Zr8C4O [P-4m2], substitutional silicon on the carbon site (Si_C) (site 3 of 3), 1-in-8 replacement
functional: hybrid DFT (HSE06)
density of states within about 0.4 eV of the Fermi level: 0.391 states/eV per atom

BaCa3Pd [Pm-3m], neutral interstitial boron (B_i), cell size N_atoms = 40
functional: r²SCAN+SOC
density of states within about 0.4 eV of the Fermi level: 0.842 states/eV per atom

Bi10Te3 [R-3m]
functional: r²SCAN+D3(BJ)
density of states within about 0.4 eV of the Fermi level: 0.148 states/eV per atom

BaInAuGe2 [I4mm]
functional: DFT-PBEsol
density of states within about 0.4 eV of the Fermi level: 0.357 states/eV per atom

Yb5Cu2Cd [I4/mcm], neutral Cd-on-Yb antisite (14-fold site), 32-atom cell
functional: DFT (r2SCAN)
remark: doubtful: the average over energy may be far from the value at the Fermi level itself, and can even change the other way
density of states within about 0.4 eV of the Fermi level: 5.791 states/eV per atom

Ga2Al3 [R-3m], Sn substituting for Al (next to 6 Al and 6 Ga), 1 in 21
functional: DFT-PBEsol
density of states within about 0.4 eV of the Fermi level: 0.379 states/eV per atom

B2 WMo [Pm-3m], Nb substituting for W, 25% Nb
functional: DFT (LDA)
density of states within about 0.4 eV of the Fermi level: 0.523 states/eV per atom

CaMg8Al4 [C2/m], neutral magnesium antisite on the aluminum site (Mg_Al), cell size N_atoms = 26
functional: revTPSS
density of states within about 0.4 eV of the Fermi level: 0.401 states/eV per atom

WMoPtAl9 [P312]
functional: N12-SX
density of states within about 0.4 eV of the Fermi level: 0.361 states/eV per atom

Al8C3N4 [R-3m], substitutional silver on the aluminum site (Ag_Al) (next to 3 C), 1-in-24 replacement
functional: HISS
remark: doubtful: the cell isn't fully relaxed
density of states within about 0.4 eV of the Fermi level: 0.100 states/eV per atom

HfTi7N4 [Imm2], neutral nitrogen vacancy (V_N) (site 3 of 3), cell size N_atoms = 36
functional: DFT (r2SCAN)
density of states within about 0.4 eV of the Fermi level: 0.519 states/eV per atom

TiNb2Ge6 [C222], substitutional antimony on the germanium site (Sb_Ge) (next to 5 Ge, 2 Nb and 3 Ti), 1-in-24 replacement
functional: N12
density of states within about 0.4 eV of the Fermi level: 0.366 states/eV per atom

Ca8Bi5S [I-4], substitutional indium on the bismuth site (In_Bi) (site 1 of 2), 1-in-10 replacement
functional: LAK
density of states within about 0.4 eV of the Fermi level: 0.280 states/eV per atom

Nb6VPt [I4/mmm], neutral platinum vacancy (Vac_Pt), cell size N_atoms = 32
functional: GAM
density of states within about 0.4 eV of the Fermi level: 1.100 states/eV per atom

Ti2Ni [Fd-3m]
functional: DFT (r2SCAN)
density of states within about 0.4 eV of the Fermi level: 1.231 states/eV per atom

MgWPt2 [P4/mmm], neutral platinum vacancy (V_Pt), cell size N_atoms = 32
functional: rVV10
density of states within about 0.4 eV of the Fermi level: 0.487 states/eV per atom

LaCuO3 [R-3c], V substituting for La, 1 in 8
functional: hybrid DFT (HSE06)
density of states within about 0.4 eV of the Fermi level: 0.197 states/eV per atom

TiV3In2C2 [P3m1], Zr substituting for Ti, 1 in 4
functional: mBEEF
density of states within about 0.4 eV of the Fermi level: 0.603 states/eV per atom

Ta3GeN [Cmcm], neutral Ta vacancy (17-fold site), 30-atom cell
functional: HISS
density of states within about 0.4 eV of the Fermi level: 0.344 states/eV per atom

Ta3WSe8 [Cm]
functional: r²SCAN+D3(BJ)
density of states within about 0.4 eV of the Fermi level: 0.422 states/eV per atom

Nb2FeZn [Cmmm]
functional: DFT-PBEsol
density of states within about 0.4 eV of the Fermi level: 0.919 states/eV per atom

Sc4SnC2Se [P-6m2]
functional: vdW-DF-cx
density of states within about 0.4 eV of the Fermi level: 0.260 states/eV per atom

SrAuSi [P-6m2]
functional: DFT-PBEsol
remark: doubtful
density of states within about 0.4 eV of the Fermi level: 0.540 states/eV per atom

LiCo2O4 [Fd-3m]
functional: DFT (r2SCAN)
density of states within about 0.4 eV of the Fermi level: 0.659 states/eV per atom
spin polarisation near the Fermi level: -75.77 %
largest spin moment on one atom: 0.379 μB

Hf3VAl2C2 [P3m1], neutral vanadium vacancy (Vac_V), cell size N_atoms = 32
functional: HSE12s
density of states within about 0.4 eV of the Fermi level: 0.279 states/eV per atom

Y4GeSnSe2 [I-4m2]
functional: DFT (r2SCAN)
density of states within about 0.4 eV of the Fermi level: 0.176 states/eV per atom

ScPt2Sn [P6_3/mmc], substitutional gallium on the tin site (Ga_Sn), 1-in-8 replacement
functional: DFT-PBEsol
density of states within about 0.4 eV of the Fermi level: 0.448 states/eV per atom

Y5Ge6 [Cmmm]
functional: DFT-PBEsol
density of states within about 0.4 eV of the Fermi level: 0.442 states/eV per atom

Ti2B3 [Cmcm], neutral B vacancy (site 1 of 3), 50-atom cell
functional: optPBE-vdW
density of states within about 0.4 eV of the Fermi level: 0.388 states/eV per atom

Zr2Ta2MoC5 [Imm2], substitutional germanium on the carbon site (Ge_C) (site 2 of 5), 1-in-15 replacement
functional: r²SCAN+SOC
density of states within about 0.4 eV of the Fermi level: 0.289 states/eV per atom

RhCoNi4Al6 [Pmm2]
functional: BEEF-vdW
density of states within about 0.4 eV of the Fermi level: 0.494 states/eV per atom
spin polarisation near the Fermi level: -3.01 %
largest spin moment on one atom: 0.563 μB

Y2PtZn3 [Pmm2], neutral zinc vacancy (V_Zn) (next to 1 Pt and 2 Zn), cell size N_atoms = 24
functional: DFT-PBEsol
density of states within about 0.4 eV of the Fermi level: 0.668 states/eV per atom